When Cl6 Na1 Os1 (P42/m) is calculated with r²SCAN+rVV10, the magnitude of the Os quadrupole coupling constant is 40.2 MHz and the position of the highest-frequency peak in the osmium NQR spectrum is 22.0 MHz.